Calculated properties

HSE06 run on Ge2PtTi6 (10-10) surface (P-62m), thickness t = 18.6 Å (remark: doubtful: it includes the strain energy of another functional's geometry) finished: specific surface energy = 2.32 J m⁻²
GGA-PBEsol run on Cr3Ge2Hf (P6_3/mmc) (remark: doubtful) finished: density of electronic states g(E) within roughly 0.4 eV on either side of the Fermi level = 0.656 states/eV per atom, spin polarization near E_F = -54.57 %, largest local spin magnetic moment μ_spin = 1.492 μ_B
SOGGA run on MgZn2S2Se (Imm2), (010) surface, 11.8 Å film finished: electron affinity (EA) = 3.72 eV
HSE12+SOC run on CaGa2Pt3 (P6/mmm) finished: average volume per atom = 17.7 Å³ per atom
GGA-PBEsol run on In2SeS (Pmn21) (remark: doubtful: it relaxed to a cell whose proportions differ from the given one's by over 8%) finished: conduction-band effective mass = 0.20 m₀
GGA-PBEsol run on TiW2 (I4/mmm) finished: E_form = -0.06 eV/atom
optB86b-vdW run on LiAlSi (F-43m), neutral Si-on-Al antisite, 48-atom cell, from the pure elements (remark: doubtful: it includes the strain energy of another functional's geometry) finished: energy of formation = 1.17 eV
r2SCAN+D3(BJ) run on Al3LaO6 (C2/c), hafnium at the lanthanum position, 1 of 4 replaced finished: calculated largest gap near E_F = 4.126 eV, calculated HOMO-LUMO gap = 0.207 eV
SevenNet-0 (machine-learned potential) run on Nb3WCo2 (P4/mmm) finished: average volume per atom = 15.5 Å³ per atom
GGA-PBEsol run on Ag4LaLi3 (C2/m) finished: density of electronic states g(E) within roughly 0.4 eV on either side of the Fermi level = 0.443 states/eV per atom
r²SCAN run on AlCu3 (11-20) surface (P3m1), thickness t = 5.3 Å finished: specific surface energy = 1.51 J m⁻²
optB88-vdW run on La3Pd5Si (C2/m), copper at the palladium position (12-fold site), 1 of 20 replaced (remark: doubtful: it includes the strain energy of another functional's geometry) finished: substitutional energy = 1.10 eV
r2SCAN+SOC run on FrRbSb3 (Fmmm), neutral vacant rubidium site, 30 atoms per supercell, pure elements as reference (remark: doubtful: it includes the strain energy of another functional's geometry) finished: energy of formation = 2.21 eV
BLYP run on Sr2Ni3 (Immm) (remark: without LO-TO splitting) finished: highest-frequency Γ mode without LO–TO splitting = 245 cm-1
SCAN run on Cu2HgGeTe2S2 (Fmm2) finished: calculated energy gap = 0.00 eV
GGA-PBEsol run on AuIn2Ni, (11-20) film, ~8 Å thick, outermost In replaced by Al finished: mean nearest-neighbour (NN) spacing = 2.473 Å, height difference Δz between the highest and lowest atoms = 6.021 Å, substituent–host nearest-neighbor distance in the film = 2.367 Å
BEEF-vdW run on C40 TiSi2 (P6222) finished: density of electronic states g(E) within roughly 0.4 eV on either side of the Fermi level = 0.436 states/eV per atom
WC run on WNi2 (Immm), (110) surface, 8.5 Å film (remark: doubtful: it includes the strain energy of another functional's geometry) finished: specific surface energy = 2.88 J m⁻²
HISS run on WCl3Br (C2/m), I substituting for Br, 1 in 6 finished: calculated HOMO-LUMO gap = 1.369 eV
r2SCAN+D3(BJ) run on MoSe4Ti (Cm), sheet, 3 monolayers finished: mean nearest-neighbour (NN) spacing = 2.528 Å, height difference Δz between the highest and lowest atoms = 15.99 Å, average interlayer distance d = 6.335 Å
r2SCAN+D3(BJ)-ATM run on Ba3ZrTi2O9 (Amm2), S substituting for O (next to 1 Ti), 1 in 18 finished: substitutional energy = 3.46 eV
GGA-PBEsol run on Ca2NI (P63/mmc), La substituting for Ca, 1 in 16 (remark: doubtful) finished: total spin moment per cell = 0.333 μ_B, largest local spin magnetic moment μ_spin = 0.025 μ_B
LDA run on S2Sb (C2/m), sheet, 1 monolayer finished: electron affinity (EA) = 3.56 eV
GW (G₀W₀@r2SCAN) run on Pb4SnS3Se2 (Imm2), Ge substituting for Pb (site 4 of 4), 1 in 12 (remark: doubtful: the cells may differ in a second way, such as a distortion that only some of them made, so their differences needn't come from the stated change) finished: calculated largest gap near E_F = 0.452 eV, calculated HOMO-LUMO gap = 0.452 eV